Within LAK on r²SCAN geometries, an O atom (bonded to 1 In, 1 Ga and 2 Zn; 2.41 Å from the defect) at an O vacancy holding two H (charge 0; as two H on metals; the missing O was bonded to 1 In and 2 Ga; nearest metals Ga at 1.6 Å, In at 2.2 Å, Ga at 2.5 Å, Zn at 2.9 Å and Ga at 3.6 Å) in low-density amorphous InGaZnO4 (5.53 g/cm³) (remark: such values missed their lab check; a learned potential made the glass) is found to have an oxygen-17 quadrupolar coupling C_Q of -2.07 MHz.